Simulation summary

Within MACE-MPA-0 (machine-learned potential), AuCuSnBi (No. 156) is found to have an elastic tensor component C44 of 22.11 GPa, a Poisson's ratio from the Hill-averaged bulk and shear moduli of 0.382, a speed of sound (longitudinal, polycrystalline) of 2.939 km/s, a speed of sound (shear waves, polycrystal) of 1.283 km/s and a Debye characteristic temperature from elastic data of 152.0 K. Within PET-MAD-S 1.6 (machine-learned potential), HgGeBi2 (P3m1) is found to have an elastic tensor component C44 of 7.40 GPa, a Poisson's ratio from the Hill-averaged bulk and shear moduli of 0.406, a speed of sound (longitudinal, polycrystalline) of 2.485 km/s, a speed of sound (shear waves, polycrystal) of 0.989 km/s and a Debye characteristic temperature from elastic data of 101.1 K. Within PET-MAD-S 1.6 (machine-learned potential), Cu2HgTiTe4 (No. 121) is found to have an elastic tensor component C44 of 17.05 GPa, a Poisson's ratio from the Hill-averaged bulk and shear moduli of 0.387, a speed of sound (longitudinal, polycrystalline) of 3.291 km/s, a speed of sound (shear waves, polycrystal) of 1.413 km/s and a Debye characteristic temperature from elastic data of 154.7 K. Within DFT (PBEsol), LaIn3 (No. 221) is found to have an elastic tensor component C44 of 33.23 GPa, a Poisson's ratio from the Hill-averaged bulk and shear moduli of 0.269, a speed of sound (longitudinal, polycrystalline) of 3.598 km/s, a speed of sound (shear waves, polycrystal) of 2.022 km/s and a Debye characteristic temperature from elastic data of 225.6 K. Experiment gives it a Debye temperature of 170 K (AuCu3 type, calorimetric, specific heat). SnP (tin monophosphide) (No. 225) (in the SnAs lattice) was studied in DFT (PBEsol), where its elastic tensor component C44 equals 31.12 GPa. beta-CoGa was studied in DFT (PBEsol), where its elastic tensor component C44 equals 123.3 GPa, its Poisson's ratio from the Hill-averaged bulk and shear moduli equals 0.334, its speed of sound (longitudinal, polycrystalline) equals 5.695 km/s, its speed of sound (shear waves, polycrystal) equals 2.841 km/s and its Debye characteristic temperature from elastic data equals 421.0 K. TaNbC (P3m1) was studied in SevenNet-l3i5 (machine-learned potential), where its elastic tensor component C44 equals 75.76 GPa, its Poisson's ratio from the Hill-averaged bulk and shear moduli equals 0.332, its speed of sound (longitudinal, polycrystalline) equals 5.640 km/s, its speed of sound (shear waves, polycrystal) equals 2.830 km/s and its Debye characteristic temperature from elastic data equals 390.4 K. Fe2SnSi (No. 187) was studied in MACE-MPA-0 (machine-learned potential), where its elastic tensor component C44 equals 48.04 GPa. Hg3SSeTe (No. 156) was studied in DFT (PBEsol), where its elastic tensor component C44 equals 12.06 GPa, its Poisson's ratio from the Hill-averaged bulk and shear moduli equals 0.368, its speed of sound (longitudinal, polycrystalline) equals 2.925 km/s, its speed of sound (shear waves, polycrystal) equals 1.335 km/s and its Debye characteristic temperature from elastic data equals 145.1 K. Al2NAs (No. 156) (in the Al2NP lattice) was studied in PET-OMAD-S (machine-learned potential), where its elastic tensor component C44 equals 28.22 GPa, its Poisson's ratio from the Hill-averaged bulk and shear moduli equals 0.400, its speed of sound (longitudinal, polycrystalline) equals 6.494 km/s, its speed of sound (shear waves, polycrystal) equals 2.653 km/s and its Debye characteristic temperature from elastic data equals 362.8 K. Within PET-OMat-S (machine-learned potential), AlWCo6 (No. 123) is found to have an elastic tensor component C44 of 152.5 GPa, a Poisson's ratio from the Hill-averaged bulk and shear moduli of 0.276, a speed of sound (longitudinal, polycrystalline) of 5.656 km/s, a speed of sound (shear waves, polycrystal) of 3.147 km/s and a Debye characteristic temperature from elastic data of 463.4 K. Within PET-OMat-S (machine-learned potential), CoAgAl2 (No. 123) is found to have an elastic tensor component C44 of 61.76 GPa. FePd (P3m1) was studied in MEAM (force field), where its elastic tensor component C44 equals 32.14 GPa, its Poisson's ratio from the Hill-averaged bulk and shear moduli equals 0.376, its speed of sound (longitudinal, polycrystalline) equals 4.863 km/s, its speed of sound (shear waves, polycrystal) equals 2.168 km/s and its Debye characteristic temperature from elastic data equals 305.7 K. ScBSe3 (No. 119) was studied in PET-MAD-S 1.6 (machine-learned potential), where its elastic tensor component C44 equals 27.06 GPa. Within PET-OMat-S+D3(BJ) (machine-learned potential), Cu3SbS3 (No. 161) is found to have an elastic tensor component C44 of 29.21 GPa, a Poisson's ratio from the Hill-averaged bulk and shear moduli of 0.335, a speed of sound (longitudinal, polycrystalline) of 3.612 km/s, a speed of sound (shear waves, polycrystal) of 1.799 km/s and a Debye characteristic temperature from elastic data of 232.7 K. Within PET-OMat-S (machine-learned potential), NaRbNbSe2 (P3m1) is found to have an elastic tensor component C44 of 3.41 GPa. Al3P2As (P3m1) was studied in PET-OMat-S (machine-learned potential), where its elastic tensor component C44 equals 39.00 GPa, its Poisson's ratio from the Hill-averaged bulk and shear moduli equals 0.258, its estimated Vickers hardness (empirical correlation) equals 6.699 GPa, its speed of sound (longitudinal, polycrystalline) equals 6.998 km/s, its speed of sound (shear waves, polycrystal) equals 3.999 km/s and its Debye characteristic temperature from elastic data equals 474.1 K. Within MACE-MPA-0 (machine-learned potential), BiGaAsSb (No. 160) is found to have an elastic tensor component C44 of 22.72 GPa, a Poisson's ratio from the Hill-averaged bulk and shear moduli of 0.346, a speed of sound (longitudinal, polycrystalline) of 2.724 km/s, a speed of sound (shear waves, polycrystal) of 1.321 km/s and a Debye characteristic temperature from elastic data of 149.7 K. Within DFT (PBE), Hg2ZnTe3 (I-4m2) (remark: doubtful) is found to have an elastic tensor component C44 of 21.18 GPa, a Poisson's ratio from the Hill-averaged bulk and shear moduli of 0.332, a speed of sound (longitudinal, polycrystalline) of 2.897 km/s, a speed of sound (shear waves, polycrystal) of 1.453 km/s and a Debye characteristic temperature from elastic data of 148.9 K. InGaPAs (No. 156) was studied in DFT (PBE) (remark: doubtful), where its elastic tensor component C44 equals 25.89 GPa, its Poisson's ratio from the Hill-averaged bulk and shear moduli equals 0.289, its estimated Vickers hardness (empirical correlation) equals 4.273 GPa, its speed of sound (longitudinal, polycrystalline) equals 4.460 km/s, its speed of sound (shear waves, polycrystal) equals 2.429 km/s and its Debye characteristic temperature from elastic data equals 275.4 K. Within MACE-MPA-0+D3(BJ) (machine-learned potential), InPO4 (I41/amd) is found to have an elastic tensor component C44 of 71.84 GPa, a Poisson's ratio from the Hill-averaged bulk and shear moduli of 0.328, a speed of sound (longitudinal, polycrystalline) of 6.843 km/s, a speed of sound (shear waves, polycrystal) of 3.465 km/s and a Debye characteristic temperature from elastic data of 516.7 K. Within MACE-MPA-0 (machine-learned potential), Ru5Ni (P-6m2) is found to have an elastic tensor component C44 of 143.7 GPa, a Poisson's ratio from the Hill-averaged bulk and shear moduli of 0.261, a speed of sound (longitudinal, polycrystalline) of 6.793 km/s, a speed of sound (shear waves, polycrystal) of 3.864 km/s and a Debye characteristic temperature from elastic data of 537.4 K. Within PET-OMat-S (machine-learned potential), NaAg4Sb2 (No. 166) is found to have an elastic tensor component C44 of 5.36 GPa. Within PET-OMAD-S (machine-learned potential), moissanite-6H (carborundum) (P63mc starting geometry) is found to have an elastic tensor component C44 of 150.6 GPa. Experimentally, it has a C44 of 168 GPa (6H, 70 to 300 K). Cu (copper) (No. 225) was studied in DFT (PBEsol), where its elastic tensor component C44 equals 103.0 GPa. Experimentally, it has a C44 of 75 GPa (single crystal, 300 K). WMoRu6 (No. 187) was studied in PET-OMat-S (machine-learned potential), where its elastic tensor component C44 equals 106.5 GPa. Within PET-MAD-S 1.6 (machine-learned potential), V6AlSiC4 (No. 187) is found to have an elastic tensor component C44 of 160.1 GPa. Within SevenNet-0 (machine-learned potential), PbSrGe2O6 (No. 123) (in the BaSrGe2O6 lattice) is found to have an elastic tensor component C44 of 107.4 GPa. Au3Ga (No. 221) was studied in DFT (PBE), where its elastic tensor component C44 equals 20.07 GPa, its Poisson's ratio from the Hill-averaged bulk and shear moduli equals 0.448, its speed of sound (longitudinal, polycrystalline) equals 3.017 km/s, its speed of sound (shear waves, polycrystal) equals 0.927 km/s and its Debye characteristic temperature from elastic data equals 120.3 K. TiMoCu2 (P4mm) was studied in EAM (force field) (remark: doubtful: it relaxed to a cell whose proportions differ from the given one's by over 8%), where its elastic tensor component C44 equals 80.83 GPa, its Poisson's ratio from the Hill-averaged bulk and shear moduli equals 0.304, its speed of sound (longitudinal, polycrystalline) equals 5.137 km/s, its speed of sound (shear waves, polycrystal) equals 2.726 km/s and its Debye characteristic temperature from elastic data equals 371.0 K. Within optB88-vdW, Ga2PSb (No. 115) (in the Ga2AsSb lattice) is found to have an elastic tensor component C44 of 40.42 GPa, a Poisson's ratio from the Hill-averaged bulk and shear moduli of 0.188, a speed of sound (longitudinal, polycrystalline) of 4.376 km/s, a speed of sound (shear waves, polycrystal) of 2.712 km/s and a Debye characteristic temperature from elastic data of 295.5 K. ZnRuAs2 (No. 160) was studied in MACE-MPA-0 (machine-learned potential), where its elastic tensor component C44 equals 9.14 GPa, its Poisson's ratio from the Hill-averaged bulk and shear moduli equals 0.446, its speed of sound (longitudinal, polycrystalline) equals 3.499 km/s, its speed of sound (shear waves, polycrystal) equals 1.095 km/s and its Debye characteristic temperature from elastic data equals 132.5 K.